{"formula": "Hf2Ti3SiAs2", "sg": "Cmcm", "xc": "r²SCAN", "ρ [g/cm³]": 8.46, "energy relative to competing phases [meV per atom]": 31, "atomization energy per atom [eV atom⁻¹]": 5.59, "density of states at the Fermi energy [per eV per atom]": 0.57}
{"formula": "LiMnTiO4", "sg": "Imma", "xc": "r²SCAN", "ρ [g/cm³]": 3.92, "energy relative to competing phases [meV per atom]": 21, "atomization energy per atom [eV atom⁻¹]": 5.65}